compound; space group; case; theory; computed band gap [eV]; measured
HgClI; P-4m2; -; HSE06@PBE; 1.6; -
Al2S3; Cc; -; PBE0@PBE; 4.7; Al2S3 (wurtzite): band gap 4.1 eV (298 K)
Ba2SrHfTi2O9; Cmmm, No. 65; (001) plane strained biaxially by -1%; PBE; 2.1; -
CrGe2S3; Immm, No. 71; -; LDA; 0.0; -
TiZrS4 (titanium zirconium sulfide); P3m1, No. 156; -; GLLB-SC; 0.9; -
B2AlAs3; P3m1, No. 156; -; PBEsol; 0.0; -
InGaP2; P3m1; +2% uniaxial strain along [0001], other dimensions held; GW (G0W0 from PBE); 1.2; unstrained Ga0.5In0.5P (alloy, F-43m): band gap 1.85 eV (direct)
KBiHf2O6; Pmm2; at 10 GPa; PBE; 3.6; -
Sn3Si (tin silicide); P-4m2, No. 115; (100) plane strained biaxially by -4.5%; PBEsol; 0.0; -
Ge2SSe3; C2, No. 5; uniaxial strain ε = -0.8% along [001]; PBE+D3; 1.7; -
Ni4GeSi3; Pm, No. 6; -; r2SCAN+rVV10; 0.0; -
Cd2PCl; -; free-standing 2D crystal, +0.8% in-plane uniaxial strain perpendicular to the shortest lattice vector; HSEsol; 0.6; -